{"formula": "orthorhombic NiSi(111)/tetragonal GeO₂(100)", "xc": "r2SCAN+rVV10", "shortest interfacial contact distance [angstrom]": 1.69, "interfacial dipole [eV]": -0.98}
{"formula": "B₂₇-TiB(001)/rhombohedral Tl₂O(0001)", "xc": "r2SCAN+rVV10", "shortest interfacial contact distance [angstrom]": 2.58, "interfacial dipole [eV]": -0.02}
{"formula": "Fm-3m NbC(100) on R-3m Bi4Te3(01-15)", "xc": "r2SCAN+rVV10", "shortest interfacial contact distance [angstrom]": 2.80, "interfacial dipole [eV]": -0.59}
{"formula": "Pa-3 PdSb2(110) on I-42m Cu2HgGeS4(110)", "xc": "r2SCAN+rVV10", "shortest interfacial contact distance [angstrom]": 2.36, "interfacial dipole [eV]": -0.97}
{"formula": "trigonal Sb₂Te(0001)/orthorhombic PdP₂O₆(210)", "xc": "r2SCAN+rVV10", "shortest interfacial contact distance [angstrom]": 2.63, "interfacial dipole [eV]": -3.04}
{"formula": "Fm-3m Pt(111) on R-3c GaF3(0001)", "xc": "r2SCAN+rVV10", "shortest interfacial contact distance [angstrom]": 2.16, "interfacial dipole [eV]": -1.77}
{"formula": "Pa-3 MgSe2(100) on Fd-3m Si(111)", "xc": "r2SCAN+rVV10", "shortest interfacial contact distance [angstrom]": 2.27}
{"formula": "tetragonal MoO₂(100)/rhombohedral CaGa₂As₂(101̄4)", "xc": "r2SCAN+rVV10", "shortest interfacial contact distance [angstrom]": 1.97, "interfacial dipole [eV]": 2.36}
{"formula": "tetragonal TiH₂(112)/cubic Gd₃Ga₅O₁₂(110)", "xc": "r2SCAN+rVV10", "shortest interfacial contact distance [angstrom]": 1.74, "interfacial dipole [eV]": 0.35}
{"formula": "rhombohedral MoB₂(101̄4)/tetragonal AlGaAs₂(100) [zincblende (110)]", "xc": "r2SCAN+rVV10", "shortest interfacial contact distance [angstrom]": 2.11, "interfacial dipole [eV]": 0.33}
{"formula": "CrB-type NiB(010)/cubic K₂Pt(110)", "xc": "r2SCAN+rVV10", "shortest interfacial contact distance [angstrom]": 2.05, "interfacial dipole [eV]": 2.92}
{"formula": "hexagonal NiSb(0001)/hexagonal CdSe(112̄0)", "xc": "r2SCAN+rVV10", "shortest interfacial contact distance [angstrom]": 2.39, "interfacial dipole [eV]": -0.17}